First-principles data

Formula	System	Method	Remark	Result
gas-phase dissociative electron attachment e⁻ + Al(SiMe3)Cl → Al(SiMe3) + Cl⁻	-	r2SCAN-D4//ωB97X-D3(BJ)	not checked against measurements	minimum energy thermochemically required for the reaction at 0 K 0.80 eV
an O vacancy with added H near the interface of amorphous SiO2 on amorphous InGaZnO4	0.8 Å into the amorphous InGaZnO4 from interface 1	HISS	one site in one model; a lower structure may be missing; the passivant doesn't stay bonded at the defect; includes a wider rearrangement of the stack; not checked against measurements	reaction energy for defect passivation using H$_2$ molecules as source or sink of atoms, Fermi level at the middle of the amorphous InGaZnO$_4$ band gap (exothermic negative) -2.29 eV
oxidation in water of the germanium–hydrogen bond of GeH(GeH$_3$)$_2$-H, a cluster representing germanium, by H$_2$O$_2$	+4 explicit H2O, 1 M etchant, 1-step oxidation	ωB97M-V/SMD//B3LYP-D4	this method missed its lab check; B3LYP-D4 and ωB97M-V disagree, so the saddle may be misplaced; probably too high, as this functional overestimates saddles with a long O-O bond; ωB97M-V's barriers for Ge and SiGe are far above those from measured etch rates	gas-phase ΔE$_{el}$ part of the activation Gibbs energy at 25 °C 114.9 kJ mol⁻¹; continuum solvation contribution to ΔG‡ at 25 °C 2.4 kJ mol⁻¹; ZPE contribution to ΔG‡ at 25 °C -7.2 kJ mol⁻¹; thermal contribution to the activation enthalpy (excluding zero-point energy) at 25 °C 3.1 kJ mol⁻¹; activation entropy term −TΔS‡ at 25 °C 44.7 kJ mol⁻¹
amorphous In-Ga-Zn oxide (In:Ga:Zn = 1:3:6)	Zn atom (bonded to 3 O at 1.86 to 1.90 Å), defect-free, quenched sample 4	HSE06 on r2SCAN geometries	such values missed their lab check; a learned potential made the glass	⁶⁷Zn quadrupole coupling C_Q (eQV_zz/h) 58.0 MHz
gas-phase ion-pair formation e⁻ + CuCl(NMe3) → Cu(NMe3)⁺ + Cl⁻ + e⁻	-	r2SCAN-D4//ωB97X-D3(BJ)	not checked against measurements	minimum energy thermochemically required for the reaction at 0 K 7.26 eV
isolated system of one neutral phosphorus atom and one neutral cadmium atom	lowest-lying state found, measured from the free-atom dissociation limit	scalar-relativistic Hartree-Fock	not checked against measurements	interatomic potential at 0.25 Å 7762.8 eV; interatomic potential at 0.3 Å 5166.0 eV; interatomic potential at 0.35 Å 3593.1 eV; interatomic potential at 0.4 Å 2521.7 eV; interatomic potential at 0.45 Å 1811.9 eV; interatomic potential at 0.5 Å 1337.0 eV
amorphous indium gallium zinc oxide with an atomic ratio of In:Ga:Zn = 5:1:6	O atom (bonded to 3 In and 1 Zn; 3.18 Å from the defect) at an O vacancy holding two H (charge +2; as one H on metal and a hydroxyl; the missing O was bonded to 1 In and 3 Zn; nearest metals Zn at 1.8 Å, In at 2.0 Å, Zn at 2.4 Å, Zn at 2.4 Å and In at 3.6 Å)	LAK on r2SCAN geometries	such values missed their lab check; a learned potential made the glass; includes a lasting rearrangement of the glass	¹⁷O quadrupole coupling C_Q (eQV_zz/h) 2.22 MHz
H$_2$O$_2$(a) → OOH(a) + H(a) on the Cu(111) facet	-	harmonic transition-state theory on r2SCAN+rVV10//rev-vdW-DF2	the same calculation in rev-vdW-DF2 missed its lab check on barriers; a lower path, on which other bonds change too, may exist	200 °C forward rate constant, log10(k/s⁻¹) 5.1; 300 °C forward rate constant, log10(k/s⁻¹) 6.3; 400 °C forward rate constant, log10(k/s⁻¹) 7.1; log10 k$_b$ (s⁻¹ per site, unit coverages) at 300 °C 3.6; log10 of the reactive sticking probability at 300 °C -4.3